| Crystal | Space group | Theory | Average Bader volume of Cu [Å3] | Average Bader volume of Se [Å3] |
|---|---|---|---|---|
| Cu2Se | C2/m | r²SCAN+rVV10 | 12.1 | 24.6 |